DFT results

HSE06 on r2SCAN geometries gives a Ga atom (bonded to 5 O at 1.84 to 2.20 Å) in amorphous GaZnO_x (Ga/Zn = 1/1) (undefected host, quenched structure no. 6) (remark: such values missed their lab check; a learned potential made the glass) a C_Q(⁷¹Ga) of 23.2 MHz. HSE06 on r2SCAN geometries gives a Ga atom (bonded to 4 O at 1.81 to 1.93 Å) in amorphous GaZnO_x (Ga/Zn = 5/1) (undefected host, quenched structure no. 3) (remark: such values missed their lab check; a learned potential made the glass; the sign means little, as η is near 1) a C_Q(⁷¹Ga) of 20.9 MHz. r2SCAN predicts that a Ga atom (bonded to 4 O at 1.84 to 1.87 Å) in amorphous InGaO_x (In/Ga = 1/5) (undefected host, quenched structure no. 6) (remark: such values missed their lab check; a learned potential made the glass) has a C_Q(⁷¹Ga) of -17.1 MHz and an EFG asymmetry parameter η of 0.82. r2SCAN predicts that a Ga atom (bonded to 5 O; 3.84 Å from the defect) at an O vacancy (charge 0; the missing O was bonded to 3 Ga; nearest metals Ga at 1.6 Å, Ga at 2.0 Å, Ga at 2.1 Å, In at 3.3 Å and Ga at 3.4 Å) in amorphous In-Ga oxide (In:Ga = 1:2) (remark: such values missed their lab check; a learned potential made the glass; includes a lasting rearrangement of the glass) has a C_Q(⁷¹Ga) of -9.0 MHz and an EFG asymmetry parameter η of 0.37. LAK on r2SCAN geometries gives a Ga atom (bonded to 5 O; to 4 O without the defect; 3.91 Å from the defect) at an O vacancy holding two H (charge 0; as two H on metals; the missing O was bonded to 2 Ga and 2 Zn; nearest metals Ga at 2.2 Å, Ga at 2.4 Å, Zn at 2.5 Å, Zn at 2.6 Å and Ga at 3.6 Å) in amorphous GaZnO_x (Ga/Zn = 2/1) (remark: such values missed their lab check; a learned potential made the glass; the sign means little, as η is near 1) a C_Q(⁷¹Ga) of 14.3 MHz. HSE06 on r2SCAN geometries gives a Ga atom (bonded to 5 O; 2.70 Å from the defect) at interstitial H (charge +1; as a hydroxyl; nearest metals Ga at 2.4 Å, Ga at 2.4 Å, Ga at 2.5 Å, Ga at 2.5 Å and Ga at 2.6 Å) in amorphous Ga2O3 (remark: such values missed their lab check; a learned potential made the glass) a C_Q(⁷¹Ga) of -7.1 MHz. HSE06 on r2SCAN geometries gives a Ga atom (bonded to 4 O at 1.82 to 1.91 Å) in amorphous In-Ga-Zn-O (In:Ga:Zn = 2:3:1) (undefected host, quenched structure no. 5) (remark: such values missed their lab check; a learned potential made the glass; the sign means little, as η is near 1) a C_Q(⁷¹Ga) of -22.0 MHz. HSE06 on r2SCAN geometries predicts that a Ga atom (with a share of the trapped electrons; neighbours O at 1.92, 1.95 and 2.04 Å; nearest metal In at 2.70 Å; 4.02 Å from the defect) at interstitial H (charge -1; as a hydroxyl; nearest metals Ga at 2.3 Å, In at 2.3 Å, In at 2.6 Å, In at 2.9 Å and Ga at 2.9 Å) in amorphous In-Ga-Zn oxide (In:Ga:Zn = 3:2:1) (remark: such values missed their lab check; a learned potential made the glass; it may ionize in a larger cell; metals trap two of the electrons, and in HSE06 such forms are almost never as stable as charge +1) has a C_Q(⁷¹Ga) of -20.7 MHz and an EFG asymmetry parameter η of 0.73.